DFT results

compound	symmetry	method	theoretical excess of the least direct gap over the band gap by G0W0, before the exciton [eV]
Lu3RhS6	Fdd2, orthorhombic	G0W0@r2SCAN	0.01